Simulation summary

cubic Ni₃Si (space group Pm3̄m, #221), solute Nb atoms, Δμ_i ≤ 0 and vacancy E_f ≥ 0 as the only bounds on the rich limits, no limits from other compounds | optB86b-vdW on r2SCAN geometries (remark: the same calculation in r2SCAN missed its lab check; this route is in doubt) | Q (V_Ni mechanism, equilibrium, Ni-rich, from the most stable site): 4.18 eV | equilibrium activation energy Q for diffusion via Ni vacancies in the Si-rich limit, measured from its lowest-energy site: 1.55 eV
trigonal Al₃Ni₂ (space group P3̄m1, #164), solute Mg atoms, Δμ_i ≤ 0 and vacancy E_f ≥ 0 as the only bounds on the rich limits, no limits from other compounds | RPBE on r2SCAN geometries (remark: the same calculation in r2SCAN missed its lab check; this route is in doubt) | Q (V_Ni mechanism, equilibrium, Ni-rich, from the most stable site): 6.08 eV | equilibrium activation energy Q for diffusion via Al vacancies in the Ni-rich limit, measured from its lowest-energy site: 2.43 eV | equilibrium activation energy Q for diffusion via Ni vacancies in the Al-rich limit, measured from its lowest-energy site: 2.12 eV | Q (V_Al mechanism, equilibrium, Al-rich, from the most stable site): 3.42 eV